formula & case & theory & remark & C_Q (e²qQ/h) of ²H [MHz] & η$_Q$ \\
\hline
amorphous Ga-Zn-O with Ga:Zn = 2:1 & H atom (of a hydroxyl; nearest O at 0.968 and 2.18 Å; its O has Zn at 1.98 Å (which has 4 O), Ga at 2.03 Å (5 O)) at interstitial H (charge +1; as a hydroxyl; nearest metals Zn at 2.3 Å, Ga at 2.4 Å, Zn at 2.8 Å, Ga at 3.0 Å and Ga at 3.1 Å) & LAK on r2SCAN geometries & such values missed their lab check, which had only other elements; a learned potential made the glass & 0.293 & 0.04 \\
amorphous In-Ga-Zn oxide (In:Ga:Zn = 3:2:1) & H atom (of a hydroxyl; nearest O at 0.980 and 2.06 Å; its O has Ga at 1.96 Å (which has 4 O), Zn at 2.07 Å (4 O), Ga at 2.09 Å (4 O)) at interstitial H (charge -1; as a hydroxyl; nearest metals Ga at 2.3 Å, Ga at 2.6 Å, Zn at 2.6 Å, Ga at 2.7 Å and In at 2.9 Å) & r2SCAN & such values missed their lab check, which had only other elements; a learned potential made the glass; it may ionize in a larger cell; metals trap two of the electrons, and in HSE06 such forms are almost never as stable as charge +1 & 0.251 & 0.05 \\